compound, symmetry, system, theory, result
GaSF, Pnnm, -, r2SCAN-L, calculated minimum direct band gap 3.437 eV
FrInO2(110) surface, I-42d, d_slab = 20.2 Å, HISS, calculated minimum direct band gap 3.513 eV
TiP2O6F2, P-3, -, HSEsol, calculated minimum direct band gap 4.594 eV
ordered BiSbS1.5Te1.5, Pm, "2D sheet, number of layers: 1", HSE06+D3(BJ), calculated minimum direct band gap 1.452 eV; direction-averaged hole mass m_h (harmonic mean) 0.416 mₑ
Cs2RbScF6(110) surface, Fm-3m, d_slab = 6.6 Å, HISS+SOC, calculated minimum direct band gap 7.983 eV
Cs2In2As2O, C2/m, -, DFT-HSE06, calculated minimum direct band gap 1.651 eV
ordered BiSbSe1.5Te1.5, P2/m, -, r2SCAN+D3(BJ), calculated minimum direct band gap 0.149 eV
ordered Mg0.5Zn0.5S(110) surface, Pmn21, d_slab = 10.1 Å, WC, calculated minimum direct band gap 2.692 eV